[r²SCAN] a-InGaZnO4 (cooling rate 270 K/ps), O atom (bonded to 3 In and 1 Ga; 3.02 Å from the defect) at an O vacancy (charge +2; the missing O was bonded to 1 In, 1 Ga and 1 Zn; nearest metals Zn at 2.0 Å, In at 2.3 Å, Ga at 2.5 Å, Zn at 3.1 Å and In at 3.3 Å) (remark: not checked against measurements; a learned potential made the glass; without the cell's charged background, about 0.2 eV higher per unit of positive charge; with the core hole its sign may differ): initial-state O 1s binding-energy shift (relative to its element's mean in the defect-free film) = 0.34 eV, initial-state O 1s binding-energy shift (relative to the same atom without the defect) = 0.39 eV